LDA run on Cu2CdPbO4 (No. 99) (remark: doubtful: it includes the strain energy of another functional's geometry) finished: heat of formation = -0.74 eV atom⁻¹
PBEsol run on In2Ga3AlSb6 (No. 156) finished: heat of formation = -0.09 eV atom⁻¹